Calculated properties

crystal  symmetry  functional  closest atom–atom distance [angstrom]
ZrVSe4  Pc  GGA-PBEsol  2.402